Computed values

copper in #225, substitutional Al-F pair (both on Cu sites), separated by 1.80 Å, their lattice sites by 2.53 Å, 4 host atoms adjacent to both, 108-site supercell
functional: RPBE on rescaled r2SCAN geometries
remark: the same calculation in r2SCAN missed its lab check on indium's pairs in Cu and Ag
binding energy (positive for attraction): 0.490 eV